Computed values

When gadolinium substituting for magnesium (Gd<sub>Mg</sub>) in ordered Mg<sub>0.125</sub>Zn<sub>0.875</sub>Se in F-43m (alloy with an ordered atomic arrangement) is calculated with DD-RSH-CAM, the minimum Gd–Se interatomic distance in charge state +1 is 2.70 angstrom and the Δr(Gd) from the lattice site, q = +1 is 0.05 angstrom.